Q: What does r2SCAN give for CrPt₃ [#194] (↑↓↑↓ spin order)?
A: The magnetic moment is 0.0 μB/atom.
Experiment gives CrPt3 (Cu3Au type, Pm-3m) a saturation moment per atom of 0.545 μB (0 K, ordered state).

Q: What does vdW-DF-cx give for Ag₂Zn₃Tl₃ [#155]?
A: The electronic density of states near the Fermi level (within about 0.2 eV) is 0.361 states/eV per atom.

Task: estimate the HSE12s result for PbSiP2 [I-42d].
Answer: calculated Eg (direct) 0.729 eV

Task: estimate the TASK result for Fe3Co3Ni2 [Immm].
Answer: electronic density of states near the Fermi level (within about 0.2 eV) 0.454 states/eV per atom, spin polarization near the Fermi level -47.31 % and largest local spin magnetic moment μ_spin 3.069 μ_B

Task: estimate the PBEsol result for Pd₃Co [#194] (-0.75% equibiaxial strain in (0001)).
Answer: lattice parameter a 5.342 Å, c 4.408 Å, ρ_calc 11.53 g/cm^3, average nearest-neighbor distance ⟨dNN⟩ 2.639 Å, d_min(Pd–first shell) 2.628 Å and maximum first-shell Pd–neighbour separation r_max 2.714 Å

Task: estimate the PBEsol+DMFT result for Cr₇S₈ [#12] (remark: not the ground state).
Answer: calculated energy band gap 0.0 eV

Task: estimate the B1WC result for Cs3Cu2Cl3IBr [I-4m2].
Answer: calculated energy band gap 2.2 eV

Q: What does r2SCAN give for Pb4CdS2Se3 [R-3m]?
A: The formation energy per atom is -0.7 eV atom⁻¹.